Calculated properties

[vdW-DF2] CoTeBr in P3m1: formation energy per atom = -0.38 eV per atom
[DFT-PBEsol] TaWSi in P-62m: formation energy per atom = -0.46 eV per atom
[DFT-r2SCAN] W2GaC in R-3m: formation energy per atom = 0.16 eV per atom
[DFT-r2SCAN] Ti3Cu in Pm-3m: formation energy per atom = 0.04 eV per atom
[DFT-HSE06] HgCu5 in P-62m (remark: doubtful: it includes the strain energy of another functional's geometry): formation energy per atom = 0.05 eV per atom
[DFT (LDA)] IrNi3SiGe in P-6m2: formation energy per atom = -0.32 eV per atom
[DFT-r2SCAN] VCoGe in Pnma: formation energy per atom = -0.26 eV per atom
[DFT-PBEsol] AgCuCoSn in Pmmm: formation energy per atom = 0.11 eV per atom
[DFT-r2SCAN] PtTeO in P4/mmm: formation energy per atom = -0.02 eV per atom
[r2SCAN+D3(BJ)] Zn2GeTe4 in I-42m (remark: doubtful: it includes the strain energy of another functional's geometry): formation energy per atom = -0.31 eV per atom
[MS-PBEl] HfZrCoSi2 in C2/m (remark: doubtful: it includes the strain energy of another functional's geometry): formation energy per atom = -0.84 eV per atom
[DFT-r2SCAN] RbAuS2O8 in P-1: formation energy per atom = -1.37 eV per atom